Simulation summary

formula  space group  system  theory  remark  surface energy γ [J/m2]
ZrCu2Si2  I4/mmm  (100) surface, 11.2 Å film  HSE  doubtful: it includes the strain energy of another functional's geometry  1.86
TiAu9  C2/m  (010) surface, 4.0 Å film  r²SCAN  -  1.07
Zr5Fe4Rh  #123  (110) face, 4.5 Å film  HSE  doubtful: it includes the strain energy of another functional's geometry  1.52
NbWPd2Si2  #11  (010) face, 7.4 Å film  r²SCAN  -  2.31